Computed values

Crystal; Space group; System; Theory; Remark; Result
NbSiP; P4/nmm; +1.5% shear strain between [001] and [110]; DFT (PBEsol); -; "density of states within about 0.2 eV of the Fermi energy 0.210 states/eV per atom; E(ε) − E(0) 0.112 meV atom⁻¹; τ 0.479 GPa"
Sn2Ge3C; P3m1; +2.4% biaxial strain in the (10-10) plane, other dimensions held; DFT (PBEsol); -; "density of states within about 0.2 eV of the Fermi energy 0.121 states/eV per atom; E(ε) − E(0) 13.09 meV atom⁻¹; average in-plane stress (tensile positive) 3.668 GPa"
Ge₂Si₂C; R3m; +2.4% (0001) biaxial strain; optB88-vdW; -; density of states within about 0.2 eV of the Fermi energy 0.097 states/eV per atom
AlRuAs (aluminum ruthenium arsenide); P4/nmm; at the lattice parameters of MgRuAs; HSEsol; -; density of states within about 0.2 eV of the Fermi energy 0.105 states/eV per atom
BaLaZn₄ intermetallic; P6/mmm; -; rev-vdW-DF2; -; density of states within about 0.2 eV of the Fermi energy 0.922 states/eV per atom
YMoB₄ (yttrium molybdenum boride); P6/mmm; -; MS1; -; density of states within about 0.2 eV of the Fermi energy 0.287 states/eV per atom
MoW₃ intermetallic; Immm; -; OFR2; -; "density of states within about 0.2 eV of the Fermi energy 0.475 states/eV per atom; Fermi velocity averaged over the Fermi surface 7.320 10⁵ m/s"
Y₂ZrAg₃ intermetallic; P-3m1; at the lattice parameters of Y₂ZrRh₃; DFT-LDA; -; density of states within about 0.2 eV of the Fermi energy 1.036 states/eV per atom
Ti2MoAl5; Pmmm; -; HSE12s; -; density of states within about 0.2 eV of the Fermi energy 0.367 states/eV per atom
NbTi2SiC4; P3m1; -; OFR2; -; density of states within about 0.2 eV of the Fermi energy 0.313 states/eV per atom
Y3CuZn2; P-3m1; -; r2SCAN+SOC; -; density of states within about 0.2 eV of the Fermi energy 0.793 states/eV per atom
PdFeOTe; P4/nmm; -; LDA+U; -; "density of states within about 0.2 eV of the Fermi energy 0.467 states/eV per atom; degree of spin polarisation around E_F -1.54 %; max. atomic spin moment m_s 3.720 μ_B"
NbTa₂C₂ (niobium tantalum carbide); R-3m; -; HISS; -; density of states within about 0.2 eV of the Fermi energy 0.220 states/eV per atom
Ta3PdZn2; P4/mmm; -; r2SCAN meta-GGA; -; density of states within about 0.2 eV of the Fermi energy 0.523 states/eV per atom
W₂Ti₂Si₃Ge; Pm; -; DFT (PBEsol); -; "density of states within about 0.2 eV of the Fermi energy 0.437 states/eV per atom; VRH shear modulus G 89.84 GPa; E_Hill 230.9 GPa; Voigt-Reuss-Hill Poisson ratio ν_VRH 0.285; longitudinal sound speed in the polycrystalline material 5.866 km s⁻¹; polycrystalline shear wave velocity 3.216 km s⁻¹"
YLaInSn intermetallic; F-43m; at the lattice parameters of CaLaInSn; BEEF-vdW; -; "density of states within about 0.2 eV of the Fermi energy 0.870 states/eV per atom; Fermi velocity averaged over the Fermi surface 3.994 10⁵ m/s"
AuInSn₂ intermetallic; P4/mmm; -; N12; doubtful; "density of states within about 0.2 eV of the Fermi energy 0.431 states/eV per atom; Fermi velocity averaged over the Fermi surface 8.542 10⁵ m/s"
molybdenum; -; uniaxial ε_[110] = +1%, ε_⊥ = 0; HSE06 hybrid DFT; -; "density of states within about 0.2 eV of the Fermi energy 0.445 states/eV per atom; Fermi velocity averaged over the Fermi surface 9.618 10⁵ m/s"
PtNiAgAl₃ intermetallic; P4mm; -; SCAN; -; density of states within about 0.2 eV of the Fermi energy 0.281 states/eV per atom
ZrMoZn₄ intermetallic; F-43m; ε_biax = +1% in the (111) plane, all other strains zero; DFT-LDA; -; "density of states within about 0.2 eV of the Fermi energy 0.491 states/eV per atom; E(ε) − E(0) 3.529 meV atom⁻¹; average in-plane stress (tensile positive) 3.668 GPa"
ZrPtCoAl intermetallic; F-43m; -; PBEsol+SOC; not the ground state; "density of states within about 0.2 eV of the Fermi energy 0.770 states/eV per atom; max. atomic spin moment m_s 1.244 μ_B; largest absolute orbital contribution to an atom's magnetic moment 0.046 μ_B"
Y₂Rh₃Si (yttrium rhodium silicide); R-3m; -; HSE12s; -; density of states within about 0.2 eV of the Fermi energy 0.413 states/eV per atom
AlCoB; P4/nmm; -; DFT-LDA; -; density of states within about 0.2 eV of the Fermi energy 0.424 states/eV per atom
Ca2Ag3; Immm; on the lattice of Ca2Pd3; r2SCAN+rVV10; -; density of states within about 0.2 eV of the Fermi energy 0.519 states/eV per atom
Cr3Ge; Pm-3n; -4.5% biaxial strain in the (111) plane, other dimensions held; DFT (PBEsol); -; "density of states within about 0.2 eV of the Fermi energy 0.662 states/eV per atom; E(ε) − E(0) 98.60 meV atom⁻¹; average in-plane stress (tensile positive) -33.85 GPa"
Ir₂ZnGa intermetallic; P4/mmm; -; r2SCAN meta-GGA; -; "density of states within about 0.2 eV of the Fermi energy 0.199 states/eV per atom; Fermi velocity averaged over the Fermi surface 10.80 10⁵ m/s; ħω_p (directional average) 6.875 eV; Drude plasma frequency for light polarized in the basal plane 6.958 eV; intraband plasma frequency ω_p (E ∥ c) 6.705 eV; orientationally averaged ρλ figure of merit 11.16 10⁻¹⁶ Ω m²"
Sc₂TeS; R3m; ε_biax = +2% in the (11-20) plane, all other strains zero; HSE06 hybrid DFT; doubtful: the average over energy may be far from the value at the Fermi level itself, and can even change the other way; density of states within about 0.2 eV of the Fermi energy 0.165 states/eV per atom
CuZn₂Al intermetallic; I-4m2; -; TM; -; "density of states within about 0.2 eV of the Fermi energy 0.318 states/eV per atom; Fermi velocity averaged over the Fermi surface 10.59 10⁵ m/s"
Ru6AlSi; P4/mmm; -; DFT (PBEsol); -; density of states within about 0.2 eV of the Fermi energy 1.602 states/eV per atom
BiTeO; I4/mmm; at the lattice parameters of BiSeO; AM05; -; density of states within about 0.2 eV of the Fermi energy 0.101 states/eV per atom
TaNb2MoP4; Pmm2; -; r2SCAN+D3(BJ)-ATM; -; density of states within about 0.2 eV of the Fermi energy 0.312 states/eV per atom
AuCd-type MoIr; -; +2% (001) biaxial strain; DFT (PBEsol); -; "density of states within about 0.2 eV of the Fermi energy 0.676 states/eV per atom; Fermi velocity averaged over the Fermi surface 5.714 10⁵ m/s; E(ε) − E(0) 24.74 meV atom⁻¹; average in-plane stress (tensile positive) 12.94 GPa"